Calculated properties

| crystal | space group | method | result |
|---|---|---|---|
| C14 HfMn2 | #194 | HSE06+D3 | local spin moment on Hf 0.37 Bohr magnetons; local spin moment on Mn 4.03 Bohr magnetons |
| CsCl-type CoHf | - | B3LYP | local spin moment on Hf 0.27 Bohr magnetons; local spin moment on Co 1.62 Bohr magnetons |